DFT results

* cadmium selenide (Fm-3m, #225), at 0.5 GPa: PBEsol mean density of states in a window of roughly ±0.2 eV centred on EF 0.315 states/eV per atom, mean Fermi velocity ⟨vF⟩ 4.292 10⁵ m/s, Hill shear modulus 30.79 GPa, E_Hill 81.12 GPa, elastic modulus C11 129.0 GPa, elastic modulus C12 46.56 GPa [lab value: CdSe (P63mc) at ambient pressure: shear modulus 15.3 GPa, Young's modulus 50 GPa]
* Sc3In2AlN6 (P2/m, #10): r²SCAN transverse sound velocity vt of the polycrystalline aggregate 4.906 km/s, θD from the mean sound velocity 719.2 K
* ZnIn2GeO6 (R-3, #148), on the lattice of ZnIn2SiO6: r²SCAN average nearest-neighbour interatomic distance 1.924 Å, average of the 6 shortest interatomic distances from the Ge site 1.868 Å
* Mg2NaInSe4 (Cm, #8): HSE06 ρ 3.690 g/cm³, average nearest-neighbour interatomic distance 2.586 Å, lattice parameter a 15.69 Å, length of lattice vector b 4.272 Å, c-axis lattice parameter 7.534 Å, conventional-cell β 116.5 °